Calculated properties

Within G0W0@ωB97X-D3(BJ)//ωB97X-D3(BJ), gaseous Co(acac)3 (name: tris(acetylacetonato)cobalt) (remark: not checked against measurements) is found to have a binding energy of occupied level 1, counted from the highest, with levels of like energy grouped of 8.1 eV, a binding energy of occupied level 2, counted from the highest, with levels of like energy grouped of 8.3 eV, a binding energy of occupied level 3, counted from the highest, with levels of like energy grouped of 9.4 eV, a binding energy of occupied level 4, counted from the highest, with levels of like energy grouped of 9.5 eV, a binding energy of occupied level 5, counted from the highest, with levels of like energy grouped of 9.9 eV and a binding energy of occupied level 6, counted from the highest, with levels of like energy grouped of 10.0 eV. Within r2SCAN with half a core hole, an O atom (neighbours Zn at 1.91 Å (which has 4 O), In at 2.07 Å (5 O), In at 2.15 Å (4 O); 3.46 Å from the defect) at an O vacancy (charge 0; the missing O was bonded to 3 In and 1 Zn; nearest metals In at 1.9 Å, In at 2.2 Å, Zn at 2.5 Å, In at 2.6 Å and Ga at 3.2 Å) in amorphous In-Ga-Zn-O (In:Ga:Zn = 4:1:1) (1 eV broadening, energy scale calibrated to ZnO's measured peak) (remark: not checked against measurements; a learned potential made the glass) is found to have an O K-edge XAS peak cross-section (1st of 3 peaks) of 0.94 Mb, a maximum cross-section σ_max of O K-edge absorption peak 2 of 3 of 1.03 Mb and an absolute height of the 3rd of 3 oxygen K-edge absorption peaks of 0.70 Mb. Within HSE06 on r2SCAN+rVV10 geometries, α-In₂Se₃-type AlInSSe₂ monolayer, atomic planes Se/Al/S/In/Se from bottom to top (relaxed from a polar start, fourfold metal below and sixfold above) (remark: not checked against measurements) is found to have an out-of-plane 2D polarization (positive upward) of -14.45 pC/m and an electrostatic potential offset of the upper vacuum from the lower vacuum of -1.633 V. An O atom (bonded to 2 Si at 1.62 to 1.65 Å with an angle of 132°; 3.1 Å from the defect's centre; 1.5 Å into the amorphous SiO2 from the interface) at a Si dangling bond (backed by two Si and one Ge, a centre of the Pb family) (charge 0; spin moment 1 μB; 0.9 Å into the Si0.75Ge0.25 from the interface) in a stack of SiO₂/Si₀.₇₅Ge₀.₂₅(001) stack with the Si₀.₇₅Ge₀.₂₅ coherently strained to silicon was studied in r2SCAN ΔSCF on HSE06 geometries (remark: atoms' shifts narrowly missed their lab check; one small model of the interface; the alloy is an ordered stand-in; the mean of any spin-split line), where its O 1s CLS vs. the same atom with the defect absent equals -0.04 eV. An O atom (bonded to 2 Al at 1.82 to 1.91 Å and 1 Ga at 1.95 Å; 3.6 Å from the defect's centre; 1.2 Å into the amorphous Al2O3 from the interface) at a Ga dangling bond (backed by two As and one O) with added Cl (charge 0; 0.2 Å into the GaAs from the interface) in a stack of Al2O3 on Ga-terminated GaAs(001) was studied in HSE06 ΔSCF (remark: atoms' shifts narrowly missed their lab check; one small model of the interface), where its ΔBE(O 1s) vs. the interior mean of defect-free amorphous Al₂O₃ equals -0.67 eV. An O atom (bonded to 3 Ga; 3.70 Å from the defect) at interstitial H (charge -1; as a hydroxyl; nearest metals Ga at 2.4 Å, Ga at 2.6 Å, Ga at 2.6 Å, Ga at 2.7 Å and Ga at 2.8 Å) in amorphous Ga₂O₃ was studied in r2SCAN (remark: not checked against measurements; a learned potential made the glass; metals trap two of the electrons; includes a lasting rearrangement of the glass; without the cell's charged background, about 0.2 eV higher per unit of positive charge; with the core hole its sign may differ), where its ΔE_B(O 1s, initial state) with respect to the pristine-film O average equals 0.19 eV and its O 1s binding energy shift in the initial-state approximation, relative to the same atom without the defect equals 0.39 eV. Within ωB97M-V/SMD//B3LYP-D4, aqueous-phase Si–N bond cleavage by H2O in the silicon nitride model cluster Si(NH₂)₂(OH)-NHSiH₃ (6 further explicit waters, in pure water, associative path) (remark: this method missed its lab check) is found to have a complexation free energy at 25 °C (reactant complex minus separated reactants) of 15.8 kJ/mol, a relative free energy ΔG of the adduct IM1 at 25 °C (separated reactants taken as zero) of 49.0 kJ/mol, a free energy of intermediate 2 (an adduct) with respect to the isolated reactants at 25 °C of 50.6 kJ/mol, a Gibbs free energy of the third intermediate (adduct) relative to the separated reactants at 25 °C of -8.6 kJ/mol, a fourth transition-state free energy with respect to infinitely separated reactants (hydrogen transfer, 25 °C) of 26.9 kJ/mol and a free energy ΔG of the fourth reaction intermediate referenced to infinitely separated reactants (adduct, 25 °C) of 23.7 kJ/mol. Within r2SCAN+rVV10, Ru at the coincidence interface of Ir(111) with two sheets of graphene (one solute atom per 0.83 nm², matched at 13:16 surface cells, rotated by 13.9°, graphene strained by -0.5% and -0.5%) (remark: not checked against measurements; an idealized interface, with no sites tried inside the graphene) is found to have an E_seg at the most favorable segregation site, relative to a substitutional site in bulk Ir (negative if bound) of -0.11 eV.